Calculated properties

MnBPb (P21/m, monoclinic), uudd state; LDA; mean density of states in a window of roughly ±0.4 eV centred on EF: 0.855 states/eV per atom; maximum local spin moment: 1.838 Bohr magnetons; energy relative to the ferromagnetically initialized state: 69.15 meV per Mn atom
Ti4In2Sn5Ge (Cm); PBEsol; mean density of states in a window of roughly ±0.4 eV centred on EF: 0.481 states/eV per atom
HfCoGe (Pnma, orthorhombic), +1.2% biaxial strain parallel to (001); r2SCAN (remark: doubtful: the average over energy may be far from the value at the Fermi level itself, and can even change the other way); mean density of states in a window of roughly ±0.4 eV centred on EF: 0.658 states/eV per atom
FeIr3 (Pm-3m, cubic); LDA; mean density of states in a window of roughly ±0.4 eV centred on EF: 1.114 states/eV per atom; maximum local spin moment: 2.128 Bohr magnetons